First-principles data

crystal & space group & case & method & tensile surface stress averaged over directions [N/m] \\
\hline
BeB12C2 (0001) surface & #166 & top layer 3 B, then C & r2SCAN meta-GGA & 2.6 \\
IrP3O9 (01-1) surface & #2 & top layer O, then P & r2SCAN meta-GGA & 0.2 \\
Pr2AuP3 (101) surface & #62 & top layer a half-occupied layer of P, then P & r2SCAN meta-GGA & 1.4 \\
Y3MgZn4 & R-3m & (10-11) surface, ending in half a plane of Mg over Zn & r2SCAN meta-GGA & 0.8 \\
Fe2MoAl (111) surface & #225 & top layer a half-occupied layer of Al, then Fe & r2SCAN meta-GGA & 1.5 \\
CaIr2Ge2 (101) surface & #139 & top layer a half-occupied layer of Ca, then Ir & r2SCAN meta-GGA & 0.1 \\
ZnAlAsSe (11-20) surface & #160 & top layer ZnAlAsSe, then ZnAlAsSe & r2SCAN meta-GGA & 0.4 \\
Zr4NbTe4 (100) surface & #87 & top layer Te, then Zr & r2SCAN meta-GGA & -0.3 \\
Ba2ZnS3 & Pnma & (013) surface, ending in Zn over Ba & r²SCAN+rVV10 & 0.4 \\
TiTaGeC & P63mc & (10-10) surface, ending in Ge (out of TiTaGe) over TiTa (out of TiTaGe) and 2 C & r2SCAN meta-GGA & 3.1 \\
Tb6FeBi2 & P-62m & (10-10) surface, ending in Tb over Bi and Tb & r²SCAN+rVV10 & 0.0 \\
RbInS2 (001) surface & #15 & top layer S, then Rb & r²SCAN+rVV10 & 0.2 \\
NbMnSi (10-10) surface & #189 & top layer Nb, then Si & r2SCAN meta-GGA & 0.6 \\
MgHfZrPd & P4mm & (100) surface, ending in half a plane of ZrPd over MgHf & r2SCAN meta-GGA & 2.2 \\
Ca2Zn3Si & Fmmm & (111) surface, ending in ZnSi over 2 Ca & r2SCAN meta-GGA & 0.2 \\
Zr3Pd4 (11-20) surface & #148 & top layer a half-occupied layer of Pd, then Zr & r2SCAN meta-GGA & 1.4 \\